## tetragonal intermetallic Sc₂Pd₂Pb (P4/mbm), Zn atom occupying a Pb lattice site (Zn_Pb), 1 in every 6 substituted
HSE06 results
DOS near E_F (about ±0.4 eV): 0.446 states/eV per atom

## Cr3N (P312), neutral He interstitial, 24-atom cell
HSE06 results
DOS near E_F (about ±0.4 eV): 0.497 states/eV per atom

## SrLa3Au4 (P4/mmm), neutral La vacancy (site 1 of 3), 32-atom cell
r2SCAN results
DOS near E_F (about ±0.4 eV): 0.763 states/eV per atom

## TaWSe3Te (P3m1)
LDA results
DOS near E_F (about ±0.4 eV): 0.429 states/eV per atom

## hexagonal strontium silver silicide SrAgSi (P6₃/mmc), Ca atom occupying a Sr lattice site (Ca_Sr), 1 in every 8 substituted
r²SCAN+SOC results
DOS near E_F (about ±0.4 eV): 0.671 states/eV per atom

## orthorhombic intermetallic Mg₃Y₂Au₂ (Cmmm)
HSE06 results
DOS near E_F (about ±0.4 eV): 0.441 states/eV per atom

## rhombohedral Al₂C₅Si₂Zr₂ (R3̄m), Ga atom occupying an Al lattice site (Ga_Al), dopant: Ga, 12.5%
PBEsol results
remark: doubtful: differences from other cells or methods may come from unequal k-meshes, smearings or other settings
DOS near E_F (about ±0.4 eV): 0.139 states/eV per atom

## tetragonal zirconium titanium nitride ZrTi₆N₇ (I4/mmm), C atom occupying a N lattice site (C_N) (site 1 of 4), dopant: C, 7.14%
r²SCAN+SOC results
DOS near E_F (about ±0.4 eV): 0.401 states/eV per atom

## SrZn2Al5 (Immm), Cd substituting for Al (7-fold site), 1 in 20
r²SCAN+D4+SOC results
DOS near E_F (about ±0.4 eV): 0.250 states/eV per atom

## hcp Ru (P6₃/mmc), substitutional Ag atom (Ag_Ru), dopant: Ag, 6.25%
SOGGA11 results
DOS near E_F (about ±0.4 eV): 0.931 states/eV per atom

## A15 AlV₃
HSE12s results
DOS near E_F (about ±0.4 eV): 0.710 states/eV per atom
spin polarization near the Fermi level: -41.69 %
maximum site-projected spin moment: 0.645 Bohr magnetons

## triclinic silver mercury fluoride AgHgF₆ (P1̄), neutral native F interstitial (Fᵢ), calculated in a cell of 32 atoms
HSE06 results
DOS near E_F (about ±0.4 eV): 0.125 states/eV per atom

## tetragonal intermetallic Ti₃Pd₅ (P4/mmm), Cd atom occupying a Pd lattice site (Cd_Pd) (next to 2 Pd and 8 Ti), 1 in every 20 substituted
HISS results
DOS near E_F (about ±0.4 eV): 0.420 states/eV per atom

## tetragonal intermetallic Ti₂Rh (I4/mmm), Hf atom occupying a Rh lattice site (Hf_Rh), 1 in every 9 substituted
PBEsol results
DOS near E_F (about ±0.4 eV): 0.910 states/eV per atom

## trigonal PtSe₂Te₂Zr (P3m1), P atom occupying a Se lattice site (P_Se) (next to 3 Zr), 1 in every 8 substituted
HSE06+D3(BJ) results
DOS near E_F (about ±0.4 eV): 0.149 states/eV per atom

## cubic intermetallic PdIn (Pm3̄m), Be atom occupying a Pd lattice site (Be_Pd), 1 in every 16 substituted
TM results
DOS near E_F (about ±0.4 eV): 0.332 states/eV per atom

## hexagonal titanium aluminum nitride Ti₂AlN (P6₃/mmc), Ga atom occupying an Al lattice site (Ga_Al), 1 in every 8 substituted
OFR2 results
DOS near E_F (about ±0.4 eV): 0.440 states/eV per atom

## B2 CoAl (Pm-3m)
PBEsol+SOC results
DOS near E_F (about ±0.4 eV): 0.496 states/eV per atom

## monoclinic ClMo₃Se₇Ta (Cm), distant pair
LDA results
DOS near E_F (about ±0.4 eV): 0.316 states/eV per atom

## alpha-CTa₂, Na atom occupying a Ta lattice site (Na_Ta), 1 in every 18 substituted
r2SCAN results
DOS near E_F (about ±0.4 eV): 0.330 states/eV per atom

## tetragonal yttrium copper manganese germanide YCuMnGe₂ (I4̄m2)
r2SCAN results
DOS near E_F (about ±0.4 eV): 0.376 states/eV per atom
spin polarization near the Fermi level: -33.77 %
maximum site-projected spin moment: 3.647 Bohr magnetons

## ω-Ti, substitutional Bi atom (Bi_Ti) (11-fold site), 1 in every 36 substituted
r2SCAN results
DOS near E_F (about ±0.4 eV): 1.071 states/eV per atom

## hexagonal intermetallic SrCaNi₄Sn₂ (P6̄m2), Zn atom occupying a Sn lattice site (Zn_Sn), dopant: Zn, 12.5%
TM results
DOS near E_F (about ±0.4 eV): 0.672 states/eV per atom

## La2PdCu3Al4 (P-4m2), Sn substituting for Al (site 1 of 3), 1 in 16
AM05 results
DOS near E_F (about ±0.4 eV): 0.650 states/eV per atom

## monoclinic AlAs₃Ga₇N₅ (Cm)
r2SCAN results
DOS near E_F (about ±0.4 eV): 0.076 states/eV per atom

## GeSi5C2 (P3m1)
r2SCAN results
DOS near E_F (about ±0.4 eV): 0.171 states/eV per atom

## A15 Cr₃Si, Sn atom occupying a Si lattice site (Sn_Si), 1 in every 8 substituted
HLE17 results
DOS near E_F (about ±0.4 eV): 0.811 states/eV per atom

## VWTaC3 (P3m1), Cr substituting for V, 1 in 4
LDA results
DOS near E_F (about ±0.4 eV): 0.518 states/eV per atom
spin polarization near the Fermi level: 4.05 %
total spin magnetic moment of the cell: 1.152 Bohr magnetons
maximum site-projected spin moment: 1.098 Bohr magnetons

## tetragonal As₃GeIr₄La₂ (P4̄m2), Ga atom occupying a Ge lattice site (Ga_Ge), 1 in every 4 substituted
r2SCAN results
DOS near E_F (about ±0.4 eV): 0.510 states/eV per atom

## cubic intermetallic HfPdCuIn (F4̄3m)
r2SCAN results
DOS near E_F (about ±0.4 eV): 0.369 states/eV per atom

## tetragonal calcium iron silicide CaFe₂Si₂ (I4/mmm), Al atom occupying a Si lattice site (Al_Si), 1 in every 10 substituted
PBEsol results
DOS near E_F (about ±0.4 eV): 0.882 states/eV per atom
spin polarization near the Fermi level: -42.05 %
total spin magnetic moment of the cell: 8.143 Bohr magnetons
maximum site-projected spin moment: 1.047 Bohr magnetons

## CaZnIn (Pnma), neutral In vacancy, 24-atom cell
HSE06 results
DOS near E_F (about ±0.4 eV): 0.371 states/eV per atom